mBEEF predicts that AlGa2In3P6 (C222) has a direction-averaged hole mass m_h (harmonic mean) of 0.245 m0. PET-OMat-S (machine-learned potential) gives Si2Ta3Ti (Fmm2) (+1% biaxial strain in the (001) plane) (remark: without LO-TO splitting) an ω_max(Γ) of 402 cm-1. r2SCAN gives AlB2-type yttrium disilicide (+3.6% uniaxial strain along [1-100], other dimensions held) (remark: doubtful) a total energy per atom referenced to zero strain of 6.408 meV/atom. HSE06 predicts that NbSiV (P4/nmm) has a theoretical band gap of 0.00 eV. HSE06 predicts that NiAs-type aluminium arsenide (P63/mmc) (+2% uniaxial strain along [0001]) has a N(E) within ~0.2 eV of E_F of 0.172 states/eV per atom, an average v_F of 6.636 10⁵ m/s and a uniaxial stress σ (positive in tension) of 2.735 GPa. HSE06 predicts that RuTaZr (I4mm) has a theoretical band gap of 0.00 eV. WC predicts that CaPPt (P63/mmc) has a N(E) within ~0.2 eV of E_F of 0.475 states/eV per atom. HSE06 predicts that CuTiZn (P4mm) (on the lattice of TiRhZn) has a theoretical band gap of 0.00 eV. MACE-MPA-0 (machine-learned potential) gives BInSb6Y4 (Cm) a cell volume per atom of 33.1 Å^3/atom. BEEF-vdW gives Sr2AsCl (R-3m) a formation energy of -1.78 eV per atom. PET-OMat-S (machine-learned potential) gives AlTe (aluminium monotelluride) (I4/mcm) a formation energy of -0.16 eV per atom. rVV10 gives W3HfSe4Te4 (Pmm2) a formation energy of -0.33 eV per atom. DD-r2SCANH+SOC predicts that O6PbSn2Sr (R3) (-0.8% uniaxial strain along [0001]) has a theoretical direct gap E_g,dir of 4.555 eV. LDA gives CaI6K2Mg (Pm) (remark: doubtful: it includes the strain energy of another functional's geometry) a formation energy of -1.70 eV per atom. PBEsol predicts that FrBrCl (C2/m) (at 1 GPa) (remark: without LO-TO splitting) has an ω_max(Γ) of 248 cm-1. PBEsol predicts that CsHSe (P-1) has a cell volume per atom of 32.4 Å^3/atom. optB88-vdW gives FLi2O2Rh (P-3m1) (remark: without LO-TO splitting) an ω_max(Γ) of 597 cm-1. PBEsol predicts that AlGa2LaMg (I-4m2) has a formation energy of -0.50 eV per atom. HISS gives Pd5Ge (C2/m) (on the lattice of Cu5Ge) a theoretical band gap of 0.00 eV. HSE06 gives SrAu5Zn (I-4m2) a cell volume per atom of 19.9 Å^3/atom. r2SCAN predicts that Al2CuHf2Pd (C2/m) has a lowest optical phonon frequency at Γ (imaginary shown as negative) of 93.49 cm-1. WC predicts that ZnTe (zinc telluride) (F-43m) (+3% shear strain between [001] and [110]) has a theoretical band gap of 1.13 eV. In the lab, unstrained ZnTe (sphalerite, F-43m) shows a band gap of 2.25 eV (at Γ). optB88-vdW predicts that ordered Ga0.25Al0.75P0.75Sb0.25 (Pmm2) has a cell volume per atom of 23.0 Å^3/atom. WC gives Cd4O3S (P63mc) a formation energy of -0.95 eV per atom.